Q: What does vdW-DF-cx give for In₂Sn (Fm-3m, no. 225) (with the lattice vectors of In₂Ge)?
A: The lowest Γ-point phonon frequency excluding acoustic modes (imaginary reported as negative) is 113.2 cm^-1.

Q: What does rVV10 give for HfVSeTe₃ (Pm, no. 6)?
A: The lowest Γ-point phonon frequency excluding acoustic modes (imaginary reported as negative) is 66.33 cm^-1.